Computed values

β-phase Si3N4(0001) at coverages of 6.0 NH2 nm⁻² and 6.0 NH nm⁻², reaction N-Zr(C5H5)(NMe2)2* + N2H4 → N-Zr(C5H5)(NMe2)(NHNH2)* + HNMe2 (co-reactant's ligand exchange; following N-H* + ZrCp(NMe2)3 → N-Zr(C5H5)(NMe2)2* + HNMe2; the grafted Zr is bonded to one NH of the surface), 1.50 nm² cell by r2SCAN+rVV10 (remark: charges from the smooth valence density) → transition-state Bader charge of the reacting zirconium atom 2.34 e, transition-state Bader charge of the reacting hydrogen atom 0.49 e